Simulation summary

1. Rh(hfac)(CO)$_{2}$* → Rh(CF$_{3}$C(O)CC(CF$_{3}$)O)(CO)$_{2}$* + H* on Rh(211) at 5.6 O per nm² precoverage, 1.78 nm² cell, hfac: hexafluoroacetylacetonate: harmonic transition-state theory on RPBE//rev-vdW-DF2 (remark: may be too fast, as any rise to the separated fragments isn't counted; the reactant is unbound in this method, so this means little) log10 of the forward rate coefficient in s⁻¹ at 200 °C -6.5, log10 of the forward rate coefficient in s⁻¹ at 300 °C -3.0, log10 of the forward rate coefficient in s⁻¹ at 400 °C -0.6
2. the reaction Al(Me-amd)(CH3)2* → Al(CH3)2* + Me-amd* on Al/Cu-terminated θ-CuAl2(101), Me-amd: N,N'-dimethylacetamidinate: harmonic transition-state theory on rev-vdW-DF2 (remark: this method missed its lab check on barriers) log10 of the forward rate coefficient in s⁻¹ at 200 °C 11.6, log10 of the forward rate coefficient in s⁻¹ at 300 °C 11.8, log10 of the forward rate coefficient in s⁻¹ at 400 °C 12.0, log10 of the reverse rate constant in s⁻¹ at 300 °C, per site at unit coverages 12.1, log10 of the reactive uptake coefficient per gas-surface collision at T = 300 °C 0.0
3. the reaction (CH3)3CNH2* → CH3C(CH2)(CH3)NH2* + H* on Ir(111) precovered with 1.9 (Cp) per nm², 1.61 nm² cell: harmonic transition-state theory on r²SCAN+rVV10//rev-vdW-DF2 (remark: the same calculation in rev-vdW-DF2 missed its lab check on clean surfaces' barriers; the layer has a lower arrangement that the search missed; may be too fast, as any rise to the separated fragments isn't counted) log10 of the forward rate coefficient in s⁻¹ at 200 °C 4.9, log10 of the forward rate coefficient in s⁻¹ at 300 °C 6.2, log10 of the forward rate coefficient in s⁻¹ at 400 °C 7.1
4. the reaction TiCl4* + SiI3* → TiCl3* + SiClI3* on Si/Ti-terminated Ti5Si3(0001): harmonic transition-state theory on optB88-vdW//rev-vdW-DF2 (remark: the same calculation in rev-vdW-DF2 missed its lab check on barriers; the program warned about an electronic state; close to its periodic image, so may depend on the cell's size; a much lower path may exist; the path's real top is probably higher; only an estimate, as no saddle converged) common logarithm of the rate constant of the forward reaction in s⁻¹ per site, at 200 °C and unit coverages -11.1, common logarithm of the rate constant of the forward reaction in s⁻¹ per site, at 300 °C and unit coverages -6.9, common logarithm of the rate constant of the forward reaction in s⁻¹ per site, at 400 °C and unit coverages -4.0
5. reaction Ni(CH3C(O)CHC(CH2)O)(acac)* → Ni(acac)* + CH3C(O)CHC(CH2)O* on Si-terminated NiSi2(111), acac: acetylacetonate: harmonic transition-state theory on rev-vdW-DF2 (remark: this method missed its lab check on barriers; the barrier may be far too high, as the path may not begin at the reactant's lowest pose) log10 of the forward rate coefficient in s⁻¹ at 200 °C 8.7, log10 of the forward rate coefficient in s⁻¹ at 300 °C 9.6, log10 of the forward rate coefficient in s⁻¹ at 400 °C 10.3, log10 of the reverse rate constant in s⁻¹ at 300 °C, per site at unit coverages 3.6
6. the reaction CH2CO* → CHCO* + H* on Cu(111): harmonic transition-state theory on optB88-vdW//rev-vdW-DF2 (remark: the same calculation in rev-vdW-DF2 missed its lab check on barriers) log10 of the forward rate coefficient in s⁻¹ at 200 °C 3.3, log10 of the forward rate coefficient in s⁻¹ at 300 °C 4.9, log10 of the forward rate coefficient in s⁻¹ at 400 °C 6.1, log10 of the reverse rate constant in s⁻¹ at 300 °C, per site at unit coverages 4.5, log10 of the reactive uptake coefficient per gas-surface collision at T = 300 °C -7.4
7. CH$_{3}$OH(ads) → CH$_{3}$(ads) + OH(ads) on Mo$_{5}$Si$_{3}$(110) with Si termination: harmonic transition-state theory on r²SCAN+rVV10//rev-vdW-DF2 (remark: the same calculation in rev-vdW-DF2 missed its lab check on barriers; a structure isn't fully relaxed) log10 of the forward rate coefficient in s⁻¹ at 200 °C 5.4, log10 of the forward rate coefficient in s⁻¹ at 300 °C 6.9, log10 of the forward rate coefficient in s⁻¹ at 400 °C 7.9, log10 of the reverse rate constant in s⁻¹ at 300 °C, per site at unit coverages -6.5, log10 of the reactive uptake coefficient per gas-surface collision at T = 300 °C -3.6
8. reaction Al(MeCp)(CH3)2* → Al(MeCp)(CH3)* + CH3* on Al-terminated D023-ZrAl3(110): harmonic transition-state theory on r²SCAN+rVV10//rev-vdW-DF2 (remark: the same calculation in rev-vdW-DF2 missed its lab check on barriers; no saddle was found on the path) log10 of the forward rate coefficient in s⁻¹ at 200 °C 13.0, log10 of the forward rate coefficient in s⁻¹ at 300 °C 13.1, log10 of the forward rate coefficient in s⁻¹ at 400 °C 13.1, log10 of the reverse rate constant in s⁻¹ at 300 °C, per site at unit coverages 11.6, log10 of the reactive uptake coefficient per gas-surface collision at T = 300 °C 0.0
9. Co(CH$_{2}$CHCH$_{2}$)(CO)$_{3}$(a) → Co(CO)$_{3}$(a) + CH$_{2}$CHCH$_{2}$(a) on Si-terminated CoSi$_{2}$(111) with 2.7 adsorbed N(CH$_{3}$)$_{2}$ per nm², surface cell area 1.49 nm²: harmonic transition-state theory on rev-vdW-DF2 (remark: this method missed its lab check on clean surfaces' barriers; the path may rise further; a lower path may have been missed; only an estimate, as no saddle converged; may be too fast, as any rise to the separated fragments isn't counted) log10 of the forward rate coefficient in s⁻¹ at 200 °C 2.7, log10 of the forward rate coefficient in s⁻¹ at 300 °C 4.5, log10 of the forward rate coefficient in s⁻¹ at 400 °C 5.7, log10 γ (reaction probability per gas-phase collision with the surface, no blocking by the layer, 300 °C) -7.1
10. the reaction MoO2Br2* + Si* → MoO2Br* + SiBr* on Si-terminated Mo3Si(110) precovered with 11.8 O per nm², 1.35 nm² cell: harmonic transition-state theory on RPBE//rev-vdW-DF2 (remark: the surface itself rearranges; the layer rearranges into a higher form than its reference, and a lower one may exist; the layer has a lower arrangement that the search missed; the barrier may be too low, as DFT didn't follow the whole path; DFT didn't follow the whole path) common logarithm of the rate constant of the forward reaction in s⁻¹ per site, at 200 °C and unit coverages -2.5, common logarithm of the rate constant of the forward reaction in s⁻¹ per site, at 300 °C and unit coverages 0.3, common logarithm of the rate constant of the forward reaction in s⁻¹ per site, at 400 °C and unit coverages 2.2
11. reaction Hf(N(CH3)2)(NH2)(Cp)* + H* → Hf(NH2)(Cp)* + HN(CH3)2* on Hf/N-terminated HfN(100): harmonic transition-state theory on rev-vdW-DF2 (remark: this method missed its lab check on barriers; the saddle is only one stage's, and another may be higher; DFT didn't follow the whole path) common logarithm of the rate constant of the forward reaction in s⁻¹ per site, at 200 °C and unit coverages -8.1, common logarithm of the rate constant of the forward reaction in s⁻¹ per site, at 300 °C and unit coverages -4.3, common logarithm of the rate constant of the forward reaction in s⁻¹ per site, at 400 °C and unit coverages -1.7, log10 of the reverse rate constant in s⁻¹ at 300 °C, per site at unit coverages 4.3
12. reaction MoH2Cp2* + H* → MoH2(Cp)* + CpH* on Mo/Si-terminated tetragonal MoSi2(110): harmonic transition-state theory on RPBE//rev-vdW-DF2 (remark: only an estimate, as no saddle converged) common logarithm of the rate constant of the forward reaction in s⁻¹ per site, at 200 °C and unit coverages 3.4, common logarithm of the rate constant of the forward reaction in s⁻¹ per site, at 300 °C and unit coverages 5.0, common logarithm of the rate constant of the forward reaction in s⁻¹ per site, at 400 °C and unit coverages 6.1, log10 of the reverse rate constant in s⁻¹ at 300 °C, per site at unit coverages 2.4
13. Al(CH$_{3}$)$_{2}$ClF* → Al(CH$_{3}$)$_{2}$Cl* + F* on Al/Ru-terminated RuAl(110): harmonic transition-state theory on r²SCAN+rVV10//rev-vdW-DF2 (remark: the same calculation in rev-vdW-DF2 missed its lab check on barriers; an adsorbate has partly split; only an estimate, as no saddle converged; the slab's lower magnetic state isn't used) log10 of the forward rate coefficient in s⁻¹ at 200 °C 3.8, log10 of the forward rate coefficient in s⁻¹ at 300 °C 5.5, log10 of the forward rate coefficient in s⁻¹ at 400 °C 6.8
14. (CH$_{3}$)$_{3}$CNH$_{2}$(a) → CH$_{3}$C(CH$_{2}$)(CH$_{3}$)NH$_{2}$(a) + H(a) on Ru(0001) precovered with 1.3 1,5-COD/nm², 1.59 nm² cell, cod: 1,5-cyclooctadiene: harmonic transition-state theory on RPBE//rev-vdW-DF2 (remark: may be too fast, as any rise to the separated fragments isn't counted) log10 of the forward rate coefficient in s⁻¹ at 200 °C 4.6, log10 of the forward rate coefficient in s⁻¹ at 300 °C 6.0, log10 of the forward rate coefficient in s⁻¹ at 400 °C 7.0
15. N$_{2}$O* dissociation to N$_{2}$* + O* on CH$_{2}$CHCH$_{2}$/Mo(110) with 2.7 CH$_{2}$CHCH$_{2}$ species/nm², surface cell area 1.12 nm²: harmonic transition-state theory on optB88-vdW//rev-vdW-DF2 (remark: the same calculation in rev-vdW-DF2 missed its lab check on clean surfaces' barriers; an adsorbed state may be short-lived; it may split as it lands) log10 of the forward rate coefficient in s⁻¹ at 200 °C 12.8, log10 of the forward rate coefficient in s⁻¹ at 300 °C 12.8, log10 of the forward rate coefficient in s⁻¹ at 400 °C 12.8
16. SiHCl$_{3}$* → SiCl$_{3}$* + H* on Co/Si-terminated CoSi(100) with 1.3 iPr-amd per nm², 1.56 nm² cell, iPr-amd: N,N'-diisopropylacetamidinate: harmonic transition-state theory on r²SCAN+rVV10//rev-vdW-DF2 (remark: the same calculation in rev-vdW-DF2 missed its lab check on clean surfaces' barriers; the slab's lower magnetic state isn't used; may be too fast, as any rise to the separated fragments isn't counted) log10 of the forward rate coefficient in s⁻¹ at 200 °C 8.4, log10 of the forward rate coefficient in s⁻¹ at 300 °C 9.2, log10 of the forward rate coefficient in s⁻¹ at 400 °C 9.7